Computed values

crystal; case; functional; remark; absolute IR intensity A per cell (E-field perpendicular to the surface) [km/mol]
(101)-oriented alpha-cristobalite SiO2 with 4.9 Q3 Si-OH surface sites per nm²; "band of the O-H stretch of weakly hydrogen-bonded OH bonded to Si (the highest in wavenumber of 3 such; 2 modes per cell) at the reacting site after the step Zr-O-H* + HfCl4 → Zr-O-HfCl3* + HCl (earlier: ZrCl4 binds at O-H and loses Cl as HCl, then H2O replaces the grafted group's Cl with OH, releasing HCl (three times)), cell covering 1.6 square nanometres"; r2SCAN+rVV10; "not checked against measurements; the product may have lower forms"; 26